{"formula": "tetragonal Y3Rh5Ga2", "sg": "P4/mbm, #127", "xc": "r2SCAN", "volume [Å³/atom]": 17.8}
{"formula": "triclinic AgPb7Sn8Te16", "sg": "P1, #1", "xc": "HSEsol", "volume [Å³/atom]": 31.8}
{"formula": "rhombohedral TlMg8Sc15O32", "sg": "R-3m, #166", "case": "spin-unpolarized", "xc": "r²SCAN0", "volume [Å³/atom]": 11.9}
{"formula": "Sb(BF4)F4", "sg": "P21/c", "xc": "r2SCAN", "volume [Å³/atom]": 14.9}